DFT results

formula	space group	system	functional	remark	result
α-Al2O3	-	zinc at the aluminum position (Zn_Al), q = 0, S = 1/2, approximately C1 symmetry	hybrid DFT (HSE06)	-	sum of Al atomic spin populations -0.01 electrons; sum of O atomic spin populations 0.89 electrons; sum of Zn atomic spin populations 0.13 electrons
wurtzite AlN	P63mc	interstitial hydrogen atom (H_i), S = 1/2 center, net charge 0, symmetry ~C3v	PBEsol on HSE06 geometries	this charge is never the stable one	sum of Al atomic spin populations 0.11 electrons; sum of H atomic spin populations 0.49 electrons; sum of N atomic spin populations 0.41 electrons